Computed values

[LAK on r²SCAN geometries] In-Zn-O in the amorphous phase (In:Zn at. ratio 5:1), O atom (bonded to 3 In; 1.88 Å from the defect) at interstitial H (charge +1; as a hydroxyl; nearest metals In at 2.6 Å, In at 2.8 Å, In at 2.9 Å, In at 2.9 Å and In at 3.1 Å) (remark: such values missed their lab check; a learned potential made the glass): NQCC C_Q for ¹⁷O = 3.65 MHz
[HSE06 on r²SCAN geometries] Ga-Zn-O in the amorphous phase (Ga:Zn at. ratio 1:1), O atom (bonded to 2 Ga and 2 Zn; 2.48 Å from the defect) at an O vacancy (charge 0; the missing O was bonded to 1 Ga and 2 Zn; nearest metals Ga at 1.5 Å, Zn at 1.8 Å, Zn at 2.1 Å, Ga at 2.8 Å and Ga at 3.3 Å) (remark: such values missed their lab check; a learned potential made the glass): NQCC C_Q for ¹⁷O = 1.86 MHz
[DFT (r2SCAN)] amorphous In-Ga-Zn oxide (In:Ga:Zn = 2:1:3), O atom (bonded to 3 In; 3.69 Å from the defect) at interstitial H (charge +1; as a hydroxyl; nearest metals Zn at 2.4 Å, Zn at 2.5 Å, Zn at 2.6 Å, Ga at 2.9 Å and Zn at 3.2 Å) (remark: such values missed their lab check; a learned potential made the glass; includes a lasting rearrangement of the glass): NQCC C_Q for ¹⁷O = 3.92 MHz, electric field gradient asymmetry parameter = 0.34
[DFT (r2SCAN)] amorphous In-Ga-Zn-O (In:Ga:Zn = 2:1:2), O atom (bonded to 2 In, 1 Ga and 1 Zn; 3.06 Å from the defect) at an O vacancy with one H 2.2 Å away (charge -1; as H on metal; the missing O was bonded to 3 In and 1 Ga; the metals nearest to the vacant site are Ga at 1.6 Å, In at 2.2 Å, In at 2.5 Å, In at 2.5 Å and Ga at 3.4 Å) (remark: such values missed their lab check; a learned potential made the glass; it may ionize in a larger cell; metals trap two of the electrons, and in HSE06 such forms are almost never as stable as charge +1): NQCC C_Q for ¹⁷O = 2.81 MHz, electric field gradient asymmetry parameter = 0.17
[HSE06 on r²SCAN geometries] Ga-Zn-O in the amorphous phase (Ga:Zn at. ratio 2:1), O atom (bonded to 3 Ga; 3.35 Å from the defect) at an O vacancy with one H 3.4 Å away (charge +1; as H on metal; the missing O was bonded to 2 Ga and 1 Zn; the metals nearest to the vacant site are Ga at 1.7 Å, Ga at 2.0 Å, Zn at 2.1 Å, Ga at 3.3 Å and Zn at 3.4 Å) (remark: such values missed their lab check; a learned potential made the glass): NQCC C_Q for ¹⁷O = 5.81 MHz
[DFT (r2SCAN)] In-Zn-O in the amorphous phase (In:Zn at. ratio 1:3), O atom (bonded to 1 In and 3 Zn; 3.49 Å from the defect) at an O vacancy (charge +2; the missing O was bonded to 1 In and 3 Zn; nearest metals Zn at 2.4 Å, In at 2.4 Å, Zn at 2.5 Å, Zn at 2.7 Å and Zn at 2.9 Å) (remark: such values missed their lab check; a learned potential made the glass): NQCC C_Q for ¹⁷O = 4.34 MHz, electric field gradient asymmetry parameter = 0.34
[LAK on r²SCAN geometries] amorphous In-Ga-Zn-O (In:Ga:Zn = 5:1:3), O atom (bonded to 3 In at 2.08 to 2.17 Å), quenched, defect-free, sample ID 6 (remark: such values missed their lab check; a learned potential made the glass): NQCC C_Q for ¹⁷O = 4.57 MHz
[HSE06 on r²SCAN geometries] amorphous In-Ga-Zn-O (In:Ga:Zn = 1:2:1), O atom (bonded to 2 Ga and 2 Zn; 3.13 Å from the defect) at interstitial H (charge -1; as a hydroxyl; nearest metals Zn at 2.3 Å, Zn at 2.4 Å, Zn at 2.6 Å, Ga at 2.8 Å and Ga at 3.5 Å) (remark: such values missed their lab check; a learned potential made the glass; metals trap two of the electrons, and in HSE06 such forms are almost never as stable as charge +1; includes a lasting rearrangement of the glass): NQCC C_Q for ¹⁷O = -3.88 MHz
[HSE06 on r²SCAN geometries] Ga-Zn-O in the amorphous phase (Ga:Zn at. ratio 5:1), O atom (bonded to 2 Ga and 1 Zn; 3.39 Å from the defect) at an O vacancy holding one H (charge +1; as H on metal; the missing O was bonded to 2 Ga and 1 Zn; nearest metals Ga at 1.8 Å, Ga at 2.2 Å, Zn at 2.4 Å, Ga at 2.9 Å and Ga at 3.1 Å) (remark: such values missed their lab check; a learned potential made the glass): NQCC C_Q for ¹⁷O = 6.08 MHz
[LAK on r²SCAN geometries] In-Zn-O in the amorphous phase (In:Zn at. ratio 2:1), O atom (bonded to 1 In and 3 Zn at 2.00 to 2.09 Å), quenched, defect-free, sample ID 7 (remark: such values missed their lab check; a learned potential made the glass): NQCC C_Q for ¹⁷O = 4.01 MHz
[HSE06 on r²SCAN geometries] amorphous In-Ga-Zn oxide (In:Ga:Zn = 1:4:1), O atom (bonded to 1 In and 2 Ga; 3.87 Å from the defect) at an O vacancy (charge +2; the missing O was bonded to 3 Ga; nearest metals Ga at 2.4 Å, Ga at 2.7 Å, Ga at 2.9 Å, Ga at 3.3 Å and Ga at 3.5 Å) (remark: such values missed their lab check; a learned potential made the glass): NQCC C_Q for ¹⁷O = 3.39 MHz
[LAK on r²SCAN geometries] In-Zn-O in the amorphous phase (In:Zn at. ratio 1:2), O atom (bonded to 1 In and 3 Zn at 1.94 to 2.10 Å), quenched, defect-free, sample ID 6 (remark: such values missed their lab check; a learned potential made the glass): NQCC C_Q for ¹⁷O = -1.55 MHz
[DFT (r2SCAN)] amorphous In-Ga-Zn-O (In:Ga:Zn = 3:2:1), O atom (bonded to 1 In and 2 Ga; 2.77 Å from the defect) at an O vacancy (charge 0; the missing O was bonded to 2 In and 1 Ga; nearest metals In at 1.7 Å, In at 1.9 Å, Ga at 2.6 Å, Ga at 3.1 Å and Ga at 3.4 Å) (remark: such values missed their lab check; a learned potential made the glass): NQCC C_Q for ¹⁷O = 5.89 MHz, electric field gradient asymmetry parameter = 0.50
[HSE06 on r²SCAN geometries] Ga-Zn-O in the amorphous phase (Ga:Zn at. ratio 1:2), O atom (bonded to 1 Ga and 3 Zn; 3.28 Å from the defect) at an O vacancy (charge +2; the missing O was bonded to 4 Zn; nearest metals Zn at 2.2 Å, Zn at 2.6 Å, Zn at 2.8 Å, Ga at 3.1 Å and Zn at 3.3 Å) (remark: such values missed their lab check; a learned potential made the glass; includes a lasting rearrangement of the glass; the sign means little, as η is near 1): NQCC C_Q for ¹⁷O = -2.56 MHz
[DFT (r2SCAN)] amorphous In-Ga-Zn oxide (In:Ga:Zn = 2:3:1), O atom (bonded to 1 In, 1 Ga and 1 Zn; to 1 In and 2 Ga without the defect; 1.98 Å from the defect) at an O vacancy (charge +2; the missing O was bonded to 1 In, 2 Ga and 1 Zn; nearest metals Zn at 2.2 Å, Ga at 2.3 Å, Ga at 2.3 Å, In at 2.5 Å and Ga at 3.3 Å) (remark: such values missed their lab check; a learned potential made the glass; includes a lasting rearrangement of the glass): NQCC C_Q for ¹⁷O = 5.06 MHz, electric field gradient asymmetry parameter = 0.52
[HSE06 on r²SCAN geometries] amorphous In-Ga-Zn oxide (In:Ga:Zn = 1:1:2), O atom (bonded to 1 In and 2 Ga; 3.18 Å from the defect) at an O vacancy (charge 0; the missing O was bonded to 1 Ga and 2 Zn; nearest metals Zn at 1.6 Å, Ga at 1.6 Å, Zn at 2.1 Å, Zn at 3.3 Å and Ga at 3.3 Å) (remark: such values missed their lab check; a learned potential made the glass; includes a lasting rearrangement of the glass): NQCC C_Q for ¹⁷O = 6.15 MHz
[DFT (r2SCAN)] amorphous In-Ga-Zn-O (In:Ga:Zn = 3:1:1), O atom (bonded to 3 In and 1 Zn; 3.92 Å from the defect) at an O vacancy (charge +2; the missing O was bonded to 3 In; nearest metals In at 2.2 Å, In at 2.5 Å, In at 3.1 Å, Ga at 3.5 Å and In at 3.5 Å) (remark: such values missed their lab check; a learned potential made the glass): NQCC C_Q for ¹⁷O = -2.56 MHz, electric field gradient asymmetry parameter = 0.33
[DFT (r2SCAN)] InGaZnO4 in a low-density amorphous state at 5.24 g/cm³, O atom (bonded to 2 In and 1 Ga; 1.76 Å from the defect) at interstitial H (charge +1; as a hydroxyl; nearest metals Zn at 2.4 Å, Zn at 2.4 Å, Zn at 2.7 Å, In at 2.8 Å and Ga at 2.9 Å) (remark: such values missed their lab check; a learned potential made the glass; includes a lasting rearrangement of the glass): NQCC C_Q for ¹⁷O = -3.34 MHz, electric field gradient asymmetry parameter = 0.75
[DFT (r2SCAN)] In-Ga-O in the amorphous phase (In:Ga at. ratio 1:2), O atom (bonded to 3 Ga; 3.86 Å from the defect) at interstitial H (charge -1; as a hydroxyl; nearest metals Ga at 2.4 Å, Ga at 2.5 Å, Ga at 2.6 Å, Ga at 2.6 Å and In at 2.8 Å) (remark: such values missed their lab check; a learned potential made the glass; metals trap two of the electrons, and in HSE06 such forms are almost never as stable as charge +1; includes a lasting rearrangement of the glass): NQCC C_Q for ¹⁷O = 5.44 MHz, electric field gradient asymmetry parameter = 0.76
[DFT (r2SCAN)] In-Ga-O in the amorphous phase (In:Ga at. ratio 3:1), O atom (bonded to 4 In; 3.83 Å from the defect) at interstitial H (charge +1; as a hydroxyl; nearest metals In at 2.5 Å, In at 2.7 Å, In at 2.9 Å, In at 3.0 Å and In at 3.1 Å) (remark: such values missed their lab check; a learned potential made the glass): NQCC C_Q for ¹⁷O = 1.36 MHz, electric field gradient asymmetry parameter = 0.89
[LAK on r²SCAN geometries] amorphous In-Ga oxide (In:Ga = 1:5), O atom (bonded to 1 In and 2 Ga at 1.83 to 2.18 Å) (the lower in coupling of 2 such), defect-free, quenched sample 6 (remark: such values missed their lab check; a learned potential made the glass): NQCC C_Q for ¹⁷O = 4.75 MHz
[HSE06 on r²SCAN geometries] amorphous In-Ga oxide (In:Ga = 2:1), O atom (bonded to 2 In and 1 Ga; 3.08 Å from the defect) at an O vacancy (charge +2; the missing O was bonded to 2 In and 1 Ga; nearest metals Ga at 2.6 Å, In at 2.6 Å, In at 2.8 Å, In at 3.2 Å and In at 3.4 Å) (remark: such values missed their lab check; a learned potential made the glass; includes a lasting rearrangement of the glass): NQCC C_Q for ¹⁷O = 6.19 MHz
[LAK on r²SCAN geometries] amorphous In-Ga-Zn oxide (In:Ga:Zn = 10:1:1), O atom (bonded to 4 In at 2.11 to 2.18 Å), defect-free, quenched sample 6 (remark: such values missed their lab check; a learned potential made the glass): NQCC C_Q for ¹⁷O = 1.95 MHz
[DFT (r2SCAN)] Ga2O3 with an amorphous structure, O atom (bonded to 3 Ga; 3.41 Å from the defect) at an O vacancy holding one H (charge -1; as H on metal; the missing O was bonded to 3 Ga; nearest metals Ga at 1.4 Å, Ga at 1.5 Å, Ga at 2.6 Å, Ga at 2.8 Å and Ga at 3.4 Å) (remark: such values missed their lab check; a learned potential made the glass; the structure isn't a minimum in HSE06; metals trap two of the electrons): NQCC C_Q for ¹⁷O = 6.10 MHz, electric field gradient asymmetry parameter = 0.55
[HSE06 on r²SCAN geometries] amorphous In-Ga-Zn oxide (In:Ga:Zn = 1:3:6), O atom (bonded to 2 In and 1 Zn; to 2 In, 1 Ga and 1 Zn without the defect; 2.80 Å from the defect) at an O vacancy (charge +2; the missing O was bonded to 3 In and 1 Zn; nearest metals Zn at 2.4 Å, In at 2.4 Å, In at 2.5 Å, In at 2.7 Å and In at 2.9 Å) (remark: such values missed their lab check; a learned potential made the glass; includes a lasting rearrangement of the glass): NQCC C_Q for ¹⁷O = 3.89 MHz
[DFT (r2SCAN)] amorphous In-Ga-Zn-O (In:Ga:Zn = 3:1:2), O atom (bonded to 1 In and 2 Ga; 3.21 Å from the defect) at interstitial H (charge +1; as a hydroxyl; nearest metals Zn at 2.3 Å, Zn at 2.5 Å, Zn at 2.8 Å, Ga at 3.1 Å and Zn at 3.1 Å) (remark: such values missed their lab check; a learned potential made the glass): NQCC C_Q for ¹⁷O = 5.74 MHz, electric field gradient asymmetry parameter = 0.28
[r²SCAN with semicore states] Ga-Zn-O in the amorphous phase (Ga:Zn at. ratio 1:5), O atom (bonded to 4 Zn at 1.90 to 2.03 Å), quenched, defect-free, sample ID 4 (remark: such values missed their lab check; a learned potential made the glass): NQCC C_Q for ¹⁷O = 2.33 MHz
[LAK on r²SCAN geometries] amorphous In2O3, O atom (bonded to 3 In; 3.22 Å from the defect) at interstitial H (charge -1; as a hydroxyl; nearest metals In at 2.6 Å, In at 2.7 Å, In at 2.7 Å, In at 2.8 Å and In at 2.9 Å) (remark: such values missed their lab check; a learned potential made the glass; it may ionize in a larger cell; metals trap two of the electrons, and in HSE06 such forms are almost never as stable as charge +1; includes a lasting rearrangement of the glass): NQCC C_Q for ¹⁷O = 3.19 MHz
[DFT (r2SCAN)] amorphous In-Ga-Zn-O (In:Ga:Zn = 5:1:6), O atom (bonded to 2 In and 1 Zn; 3.09 Å from the defect) at an O vacancy (charge 0; the missing O was bonded to 2 In and 1 Ga; nearest metals In at 1.6 Å, Ga at 1.7 Å, In at 2.4 Å, Zn at 3.3 Å and In at 3.6 Å) (remark: such values missed their lab check; a learned potential made the glass; it may ionize in a larger cell): NQCC C_Q for ¹⁷O = 6.30 MHz, electric field gradient asymmetry parameter = 0.51
[HSE06 on r²SCAN geometries] amorphous In-Ga-Zn-O (In:Ga:Zn = 4:1:1), O atom (bonded to 4 In; 2.78 Å from the defect) at an O vacancy holding two H (charge +2; as one H on metal and a hydroxyl; the missing O was bonded to 4 In; nearest metals In at 2.1 Å, In at 2.3 Å, In at 2.5 Å, In at 2.6 Å and Ga at 3.3 Å) (remark: such values missed their lab check; a learned potential made the glass): NQCC C_Q for ¹⁷O = 2.15 MHz